bare Cu(111), C atom (bonded to 3 H and C; one of 4 alike) of intact adsorbed SiH3(NiPr2), coverage 1.14 per nm² by RPBE ΔSCF on r²SCAN+rVV10 geometries (remark: its lab check passed, but had no case like this; at best metastable, as a reacted form is lower; the hole is probably overscreened in this small cell) → core-level C 1s binding energy (from the Fermi level, calibrated to one measured line) 284.61 eV
clean Mo(110), reaction Hf(NMe2)4 → Hf(NMe2)3* + NMe2* (Hf(NMe2)4 = tetrakis(dimethylamido)hafnium) at a full inhibitor layer of butanal (bound by butanal → C4H7O* + ½ H2; 5.9 per nm²), less one molecule per cell,, 1.54 nm² supercell by r²SCAN+rVV10 (remark: not checked against measurements; from a constrained structure, not a true saddle) → transition-state energy (relative to the separated reactants) 4.03 eV, activation barrier (from the adsorbed state) 4.80 eV, shift of the transition-state energy by the inhibitor (inhibited less uninhibited surface, each at its best site) 7.23 eV
otherwise H-passivated Si(001)-2×1 surface, reaction SiCl3* + H* → SiCl2* + HCl(g) (elimination from an adsorbed fragment; the group's Cl leaves with the other site's H, and its Si atom bonds to that site) at the two atoms of one dimer (Si-SiCl3 and Si-H), 2.36 nm² surface cell by ωB97M-V//r²SCAN+rVV10 (remark: not checked against measurements) → reaction energy (to the separated products) 2.56 eV, reaction energy (to the adsorbed products, before desorption) 2.32 eV, desorption energy of the gaseous product 0.24 eV
the reaction Ru(PF3)5* → Ru(PF3)4* + PF3* on Ru(0001) precovered with 3.8 N per nm², 1.59 nm² cell by optB88-vdW//rev-vdW-DF2 (remark: the same calculation in rev-vdW-DF2 missed its lab check on clean surfaces' barriers; the barrier may be too high, as the path starts above the reactants' lowest state; the clean surface's cell may differ in width; the clean surface's value is doubtful; further bonds break past the saddle) → energy of the transition state less that on the clean surface, both relative to the gas 0.52 eV
C (space group #227), substitutional Er impurity, defect charge -1, conc. 1E20 cm-3, temp. 300 K, relaxation-time approx., w/o free-carrier scattering by PBEsol (partly with r²SCAN force constants) + T-matrix and Boltzmann transport (remark: the same calculation in r2SCAN missed its lab check on dopants that give free carriers; from a small supercell, whose images affect the defect strongly) → phonon frequency (below which 50% of the heat is carried) 12 THz, phonon mean free path (below which 50% of the heat is carried) 100 nm
bare TiN(100), F atom (in C4F6; bonded to C; F-C 1.35 Å; one of 2 alike) of reacted octafluorocyclobutane (split into C4F6 (on Ti) and 2 × F (on Ti)), coverage 0.86 per nm² by r²SCAN ΔSCF on r²SCAN+rVV10 geometries (remark: its lab check passed, but had no case like this; other products may be lower; a charge-transfer final state, so the main line may lie higher) → core-level F 1s binding energy (from the Fermi level, calibrated to one measured line) 688.87 eV
SrAu$_{5}$ (space group #191), r2SCAN lattice parameters and atomic positions by HSE06 + Boltzmann transport with a constant mean free path (remark: the same calculation in r2SCAN missed its lab check) → apparent carrier density from the size of the mean Hall coefficient at 295 K 2.01 ×10²² cm⁻³, Hall mobility at 295 K per nm of mean free path 2.38 cm²/(V s)
NiAl (space group #221), (6 $\bar{1}$ 1)-oriented surface, unreconstructed, vicinal to Al-ended (100), lowest-energy edge termination in PBEsol at midway chemical potentials, whose least coordinated atom is Al with 7 neighbours, with 1 fewer Al atom per period than the crystal and its terraces would have by RPBE on rescaled PBEsol geometries (remark: not checked against measurements) → work function 4.04 eV
zincblende GaP (space group #216), vacancy–H defect pair (Va$_\text{Ga}$–H$_\text{i}$), charge 0, C3v symmetry, local vibrational mode: the 2nd highest of 2, a bend or wag of H across its bond to P, 2-fold degenerate by DFT-r2SCAN (remark: less sure, as it changed much in a smaller cell) → share of the mode's kinetic energy (on the defect's H) 0.92, share of the mode's kinetic energy (on a P 1.41 Å from the defect's H) 0.06
aqueous cleavage of the Si-O bond of Si(CH3)3-OSi(OH)3 (a cluster model of a silylated oxide or low-k film) by H2SO4, direct mechanism with no adduct intermediate, 3 additional explicit waters, preformed etchant complex at 1 mol/L by ωB97M-V/C-PCM//B3LYP-D4 (remark: this method missed its lab check) → Gibbs energy of the reactant complex relative to the separated reactants (25 °C) 15.0 kJ/mol, Gibbs energy of the transition state relative to the separated reactants (Si-O forms, Si-O breaks and 2 H transfers, 25 °C) 93.3 kJ/mol, Gibbs energy of the product complex relative to the separated reactants (25 °C) 21.6 kJ/mol
non-crystalline InGaZnO$_{4}$, Ga atom (bonded to 5 O; to 4 O without the defect; 2.40 Å from the defect) at interstitial H (charge -1; as a hydroxyl; nearest metals Ga at 2.3 Å, Ga at 2.4 Å, Zn at 2.4 Å, In at 2.6 Å and Zn at 2.7 Å) by DFT-r2SCAN (remark: such values missed their lab check; a learned potential made the glass; it may ionize in a larger cell; metals trap two of the electrons, and in HSE06 such forms are almost never as stable as charge +1; includes a lasting rearrangement of the glass) → quadrupole coupling C_Q of ⁷¹Ga -13.1 MHz, field-gradient asymmetry η 0.75
the gas-phase dissociative ionization e⁻ + CoH → Co + H⁺ + 2 e⁻ by ωB97M-V//ωB97X-D3(BJ) (remark: not checked against measurements; the double hybrid and the other functionals disagree) → thermochemical threshold energy at 0 K 16.28 eV
Ir(111)-(2×2) with 0.25 ML of O in fcc sites, C atom (in C2H5; bonded to 2 H and C, and to Ir of the surface) of reacted GaEt3 (split into C2H5Ga (on Ir and O), C2H5 (on O) and C2H5 (on Ir)), adsorbate coverage of 0.98 per nm² by r²SCAN ΔSCF on r²SCAN+rVV10 geometries (remark: not checked against measurements; other products may be lower) → core-level C 1s binding-energy shift (relative to C bonded to 2 H, C and Ga in gaseous GaEt3, after adding the adsorbate-free surface's work function) -1.10 eV, initial-state part of the C 1s shift (relative to C bonded to 2 H, C and Ga in gaseous GaEt3, after adding the adsorbate-free surface's work function) 1.59 eV, final-state (screening) part of the C 1s shift (relative to C bonded to 2 H, C and Ga in gaseous GaEt3, after adding the adsorbate-free surface's work function) -2.69 eV
encounter complex for gas-phase conversion of SiF4 and AlCl3 into SiClF3 and AlCl2F by ligand exchange, singlet by PW6B95-D3(BJ)//ωB97X-D3(BJ) (remark: not checked against measurements) → enthalpy at 298 K relative to the separated reactants -28.8 kJ/mol
low quartz (SiO$_{2}$), P–P defect pair (P$_\text{Si}$–P$_\text{Si}$), charge +1, spin 1/2, about C1 symmetry, nucleus: Si with 4 O at 1.60 to 1.64 Å, 3.01 Å from the atom with the most spin by PBEsol on HSE06 geometries (remark: this charge is never the stable one; the isotropic part lacks core polarization) → isotropic ²⁹Si hyperfine coupling a 1.05 MHz, axial ²⁹Si hyperfine coupling b (A∥ = a + 2b) -0.85 MHz
single N$_{2}$ molecule in an interstitial position in amorphous 1:1 In-Ga oxide, at a void-edge site hosting molecular N$_{2}$ at q = 0, neither N coordinated to a metal, E$_{F}$ = E$_{C}$, N$_{2}$ gas reference by HISS (remark: a learned potential made the glass; not checked against measurements; without dispersion; one site in one model) → formation energy (charge 0) 1.01 eV
C-doped rutile TiO$_{2}$ (1 C replacing Ti in 8 formula units), stress-free, space group Cm, the ideal rutile cell's axes a ≤ b by DFT (LDA) (remark: not checked against measurements; the cell is polar, so this may be a frozen ferroelectric's response; undoped rutile TiO2 comes out much too soft; includes local shifts around the defects) → ionic polarization from formal charges 34.9 μC/cm²
gas-phase dissociative ionization e⁻ + CH2NHMe → CH3NHCH + H⁺ + 2 e⁻, parent molecule: methylaminomethyl radical by PBE0-D3(BJ)//ωB97X-D3(BJ) (remark: not checked against measurements) → thermochemical threshold energy at 0 K 16.77 eV
wurtzite GaN (space group P63mc), Si on Ga's site next to a vacancy of N, net spin 1 μB at charge +3 and 0 μB at charge +2, in a metastable form at charge +2 by HSE06 + one-dimensional multiphonon theory (remark: one charge is never the lowest (negative U); the pair isn't bound at some charges; from an extrapolated curve; other routes probably dominate; such values missed their lab check badly, and real capture can be far faster) → direct multiphonon capture cross-section at 300 K (electron capture at charge +3) 2.4e-21 cm², direct multiphonon capture cross-section at 150 K (electron capture at charge +3) 4.7e-23 cm², direct multiphonon capture cross-section at 450 K (electron capture at charge +3) 7e-20 cm², direct multiphonon capture coefficient at 300 K (electron capture at charge +3) 6.3e-14 cm³/s, activation energy of the capture cross-section near 300 K (electron capture at charge +3) 0.20 eV
reconstructed, F-bearing fluorinated wurtzite ZnO(10$\bar{1}$0) after substitution of F for O (3.0 O sites per nm², 2 F per site), 1.34 nm² surface cell by r²SCAN+rVV10 (remark: a rebuilt layer, which a real surface needn't reach) → mean Bader charge (added F bonded to 3 Zn, with at least one of those over 0.6 Å above it) -0.79 e, mean F-Zn bond length (added F bonded to 3 Zn, with at least one of those over 0.6 Å above it) 2.080 Å
O vacancy near the amorphous ZrO$_{2}$/amorphous SiO$_{2}$ interface, mixed Si/Zr coordination (1 Si, 1 Zr), 0.3 Å inside a-ZrO$_{2}$ from interface 1 by HISS (remark: one site in one model; shallow levels aren't counted; a lower structure may be missing) → stable charge with the Fermi level at the VBM of amorphous ZrO2 2 e, stable charge with the Fermi level at the CBM of amorphous ZrO2 0.00 e
clean W(110), tetrakis(dimethylamido)zirconium adsorbed on a full inhibitor layer of acetylacetone (enol) (bound by Hacac → C5H7O2* + ½ H2; 2.7 per nm²), in-plane cell area 1.48 nm², pressure of the gas 10 Pa by transition-state theory on optB88-vdW//r²SCAN+rVV10 (remark: not checked against measurements; with estimated vibrations) → log10 of the equilibrium fractional coverage by the intact molecule, ignoring reactions (250 °C) -6.8
hydroxylated m-HfO$_{2}$($\bar{1}$11) with terminal and bridging OH coverages of 2.3 and 2.3 nm⁻², C atom (in C4H12NSi; bonded to 3 H and Si; one of 2 alike) of the adsorbed product of the step O-H* + SiMe2(NMe2)2 → O-SiMe2(NMe2)* + HNMe2, adsorbate coverage of 0.76 per nm² by PBEsol ΔSCF on r²SCAN+rVV10 geometries (remark: not checked against measurements; the product may have lower forms) → core-level C 1s binding-energy shift (relative to C bonded to 3 H and Si in gaseous SiMe2(NMe2)2) -0.26 eV
gas-phase dissociation MoCp(allyl)⁺ → MoCp⁺ + allyl by ωB97M-V//ωB97X-D3(BJ) (remark: not checked against measurements; a ground state's spin is unsure) → dissociation energy at 0 K 3.46 eV